Calculated properties

1. cubic lanthanum aluminium oxide, +2% uniaxial strain along [001]: PET-OMat-S (machine-learned potential) energy relative to the unstrained structure 3.315 meV per atom, uniaxial stress σ (positive in tension) 4.747 GPa